## underdense amorphous InGaZnO4 of density 4.75 g/cm³, O atom (bonded to 1 In, 1 Ga and 2 Zn at 1.87 to 2.23 Å), undefected host, quenched structure no. 1
r²SCAN results
remark: such values missed their lab check; a learned potential made the glass
C_Q (e²qQ/h) of ¹⁷O: 3.28 MHz
quadrupolar asymmetry: 0.44

## amorphous indium gallium zinc oxide with an atomic ratio of In:Ga:Zn = 3:1:1, O atom (bonded to 2 In and 1 Ga; to 3 In and 1 Ga without the defect; 2.72 Å from the defect) at interstitial H (charge -1; as H on metal; nearest metals In at 1.7 Å, In at 2.1 Å, In at 3.1 Å, In at 3.5 Å and Ga at 4.0 Å)
r²SCAN results
remark: such values missed their lab check; a learned potential made the glass; usually not the lowest form at this charge; includes a lasting rearrangement of the glass
C_Q (e²qQ/h) of ¹⁷O: 3.17 MHz
quadrupolar asymmetry: 0.74

## amorphous indium gallium zinc oxide with an atomic ratio of In:Ga:Zn = 3:1:2, O atom (bonded to 2 In and 1 Ga; 2.78 Å from the defect) at interstitial H (charge -1; as H on metal; nearest metals Zn at 1.8 Å, In at 1.9 Å, In at 2.8 Å, Zn at 3.1 Å and Ga at 3.3 Å)
HSE06 on r²SCAN geometries results
remark: such values missed their lab check; a learned potential made the glass; usually not the lowest form at this charge
C_Q (e²qQ/h) of ¹⁷O: 4.95 MHz

## amorphous indium gallium zinc oxide with an atomic ratio of In:Ga:Zn = 10:1:1, O atom (bonded to 3 In; 3.52 Å from the defect) at an O vacancy (charge 0; the missing O was bonded to 3 In; nearest metals In at 1.9 Å, In at 2.0 Å, In at 2.3 Å, In at 3.5 Å and In at 3.8 Å)
HSE06 on r²SCAN geometries results
remark: such values missed their lab check; a learned potential made the glass; it may ionize in a larger cell
C_Q (e²qQ/h) of ¹⁷O: 5.57 MHz

## amorphous indium gallium zinc oxide with an atomic ratio of In:Ga:Zn = 1:3:6, O atom (bonded to 1 In and 2 Zn at 1.97 to 2.11 Å), undefected host, quenched structure no. 3
r²SCAN with semicore states results
remark: such values missed their lab check; a learned potential made the glass
C_Q (e²qQ/h) of ¹⁷O: 4.56 MHz

## a-GaZnO (Ga:Zn = 1:2), O atom (bonded to 1 Ga and 3 Zn; 3.90 Å from the defect) at interstitial H (charge -1; as H on metal; nearest metals Zn at 1.6 Å, Zn at 1.8 Å, Ga at 2.8 Å, Ga at 2.9 Å and Ga at 3.1 Å)
HSE06 on r²SCAN geometries results
remark: such values missed their lab check; a learned potential made the glass; usually not the lowest form at this charge
C_Q (e²qQ/h) of ¹⁷O: -2.73 MHz

## amorphous In-Ga-Zn oxide (In:Ga:Zn = 1:1:4), O atom (bonded to 3 In and 1 Zn; 2.83 Å from the defect) at an O vacancy (charge 0; the missing O was bonded to 1 In and 3 Zn; nearest metals Zn at 1.5 Å, Zn at 1.7 Å, In at 1.9 Å, Zn at 2.5 Å and Zn at 3.6 Å)
r²SCAN results
remark: such values missed their lab check; a learned potential made the glass
C_Q (e²qQ/h) of ¹⁷O: 2.20 MHz
quadrupolar asymmetry: 0.83

## amorphous In-Ga-Zn oxide (In:Ga:Zn = 2:1:1), O atom (bonded to 2 In, 2 Ga and 1 Zn; 4.00 Å from the defect) at interstitial H (charge -1; as a hydroxyl; nearest metals Ga at 2.4 Å, Ga at 2.7 Å, In at 2.7 Å, Ga at 2.8 Å and Ga at 3.1 Å)
r²SCAN results
remark: such values missed their lab check; a learned potential made the glass; the structure isn't a minimum in HSE06; it may ionize in a larger cell; metals trap two of the electrons, and in HSE06 such forms are almost never as stable as charge +1
C_Q (e²qQ/h) of ¹⁷O: 3.07 MHz
quadrupolar asymmetry: 0.83

## amorphous Ga2O3, O atom (bonded to 3 Ga at 1.80 to 1.98 Å), defect-free, quenched sample 3
r²SCAN results
remark: such values missed their lab check; a learned potential made the glass
C_Q (e²qQ/h) of ¹⁷O: 4.82 MHz
quadrupolar asymmetry: 0.68

## amorphous indium gallium zinc oxide with an atomic ratio of In:Ga:Zn = 2:1:2, O atom (bonded to 1 In, 1 Ga and 1 Zn at 1.88 to 2.09 Å), undefected host, quenched structure no. 2
r²SCAN results
remark: such values missed their lab check; a learned potential made the glass
C_Q (e²qQ/h) of ¹⁷O: 4.69 MHz
quadrupolar asymmetry: 0.55

## amorphous indium gallium zinc oxide with an atomic ratio of In:Ga:Zn = 2:2:1, O atom (bonded to 2 In, 1 Ga and 1 Zn at 1.92 to 2.27 Å), undefected host, quenched structure no. 7
r²SCAN with semicore states results
remark: such values missed their lab check; a learned potential made the glass
C_Q (e²qQ/h) of ¹⁷O: 1.99 MHz

## amorphous In-Ga oxide (In:Ga = 2:1), O atom (bonded to 3 In and 1 Ga; 3.30 Å from the defect) at interstitial H (charge -1; as a hydroxyl; nearest metals Ga at 2.4 Å, In at 2.4 Å, Ga at 2.4 Å, In at 2.7 Å and Ga at 2.7 Å)
HSE06 on r²SCAN geometries results
remark: such values missed their lab check; a learned potential made the glass; the structure isn't a minimum in HSE06; metals trap two of the electrons, and in HSE06 such forms are almost never as stable as charge +1
C_Q (e²qQ/h) of ¹⁷O: 3.41 MHz

## a-InGaO (In:Ga = 1:2), O atom (bonded to 3 Ga; 3.76 Å from the defect) at interstitial H (charge -1; as a hydroxyl; nearest metals Ga at 2.4 Å, In at 2.5 Å, In at 2.8 Å, Ga at 2.9 Å and Ga at 3.0 Å)
LAK on r²SCAN geometries results
remark: such values missed their lab check; a learned potential made the glass; it may ionize in a larger cell; metals trap two of the electrons, and in HSE06 such forms are almost never as stable as charge +1
C_Q (e²qQ/h) of ¹⁷O: 4.07 MHz

## amorphous indium gallium zinc oxide with an atomic ratio of In:Ga:Zn = 1:4:1, O atom (bonded to 2 Ga and 1 Zn; 3.42 Å from the defect) at an O vacancy (charge 0; the missing O was bonded to 3 Ga; nearest metals Ga at 1.6 Å, Ga at 1.7 Å, Ga at 2.4 Å, Ga at 2.8 Å and Ga at 3.2 Å)
HSE06 on r²SCAN geometries results
remark: such values missed their lab check; a learned potential made the glass
C_Q (e²qQ/h) of ¹⁷O: 5.29 MHz

## a-InGaO (In:Ga = 1:1), O atom (bonded to 3 Ga; 3.85 Å from the defect) at interstitial H (charge -1; as H on metal; nearest metals Ga at 1.7 Å, Ga at 2.2 Å, In at 2.3 Å, In at 2.9 Å and Ga at 3.1 Å)
LAK on r²SCAN geometries results
remark: such values missed their lab check; a learned potential made the glass; usually not the lowest form at this charge; includes a lasting rearrangement of the glass
C_Q (e²qQ/h) of ¹⁷O: 4.69 MHz

## amorphous indium gallium zinc oxide with an atomic ratio of In:Ga:Zn = 1:3:2, O atom (bonded to 1 In, 1 Ga and 1 Zn; 2.92 Å from the defect) at an O vacancy holding one H (charge +1; as H on metal; the missing O was bonded to 2 In, 1 Ga and 1 Zn; nearest metals Ga at 1.7 Å, In at 2.1 Å, In at 2.6 Å, Zn at 2.6 Å and Ga at 3.7 Å)
LAK on r²SCAN geometries results
remark: such values missed their lab check; a learned potential made the glass
C_Q (e²qQ/h) of ¹⁷O: 4.52 MHz

## amorphous indium gallium zinc oxide with an atomic ratio of In:Ga:Zn = 4:1:1, O atom (bonded to 3 In and 1 Zn; 2.96 Å from the defect) at an O vacancy holding two H (charge 0; as two H on metals; the missing O was bonded to 2 In, 1 Ga and 1 Zn; nearest metals Ga at 2.0 Å, In at 2.4 Å, Zn at 2.4 Å, In at 2.5 Å and In at 3.2 Å)
HSE06 on r²SCAN geometries results
remark: such values missed their lab check; a learned potential made the glass
C_Q (e²qQ/h) of ¹⁷O: 1.90 MHz

## a-InGaO (In:Ga = 3:1), O atom (bonded to 4 In; 2.53 Å from the defect) at interstitial H (charge -1; as H on metal; nearest metals In at 1.9 Å, In at 2.0 Å, In at 3.2 Å, In at 3.4 Å and In at 3.5 Å)
r²SCAN results
remark: such values missed their lab check; a learned potential made the glass; usually not the lowest form at this charge
C_Q (e²qQ/h) of ¹⁷O: -2.71 MHz
quadrupolar asymmetry: 0.71

## amorphous In2O3, O atom (bonded to 4 In; 3.28 Å from the defect) at an O vacancy holding two H (charge 0; as two H on metals; the missing O was bonded to 4 In; nearest metals In at 2.1 Å, In at 2.4 Å, In at 2.7 Å, In at 2.8 Å and In at 3.5 Å)
HSE06 on r²SCAN geometries results
remark: such values missed their lab check; a learned potential made the glass; includes a lasting rearrangement of the glass
C_Q (e²qQ/h) of ¹⁷O: -2.30 MHz

## a-GaZnO (Ga:Zn = 5:1), O atom (bonded to 2 Ga at 1.77 to 1.78 Å), undefected host, quenched structure no. 1
HSE06 on r²SCAN geometries results
remark: such values missed their lab check; a learned potential made the glass
C_Q (e²qQ/h) of ¹⁷O: -5.16 MHz

## amorphous indium gallium zinc oxide with an atomic ratio of In:Ga:Zn = 5:1:3, O atom (bonded to 3 In and 1 Zn; 3.92 Å from the defect) at interstitial H (charge +1; as a hydroxyl; nearest metals Zn at 2.4 Å, In at 2.5 Å, In at 2.8 Å, In at 3.0 Å and In at 3.1 Å)
r²SCAN results
remark: such values missed their lab check; a learned potential made the glass
C_Q (e²qQ/h) of ¹⁷O: -2.64 MHz
quadrupolar asymmetry: 0.73

## amorphous In-Ga-Zn oxide (In:Ga:Zn = 1:1:2), O atom (bonded to 3 In and 1 Ga; 2.74 Å from the defect) at an O vacancy holding two H (charge 0; as two H on metals; the missing O was bonded to 3 In and 1 Zn; nearest metals In at 2.1 Å, Zn at 2.3 Å, In at 2.5 Å, In at 2.6 Å and Zn at 3.4 Å)
HSE06 on r²SCAN geometries results
remark: such values missed their lab check; a learned potential made the glass; includes a lasting rearrangement of the glass
C_Q (e²qQ/h) of ¹⁷O: 2.52 MHz

## amorphous indium gallium zinc oxide with an atomic ratio of In:Ga:Zn = 2:3:1, O atom (bonded to 2 In and 1 Ga; 3.16 Å from the defect) at interstitial H (charge -1; as a hydroxyl; nearest metals Zn at 2.4 Å, In at 2.5 Å, In at 2.5 Å, In at 2.6 Å and In at 2.9 Å)
r²SCAN results
remark: such values missed their lab check; a learned potential made the glass; metals trap two of the electrons, and in HSE06 such forms are almost never as stable as charge +1; includes a lasting rearrangement of the glass
C_Q (e²qQ/h) of ¹⁷O: 5.97 MHz
quadrupolar asymmetry: 0.29